Computed values

Crystal; System; Method; Remark; d_min(Ru–Ru) [Å]; Maximum Ru–Ru bond length [Å]; r(Ru_surf–Cl_ads) [Å]
0.25 ML O(hcp)/Ru(0001)-(2×2); "surface Ru atom (bonded to 9 Ru, and to Cl of the adsorbate; 1.2 Å below the adsorbate-free surface's top heavy atom) beside reacted Cl2 (split into 2 × Cl (on Ru)), coverage 0.99 per nm²"; r²SCAN+rVV10; other products may be lower; 2.56; 2.74; 2.44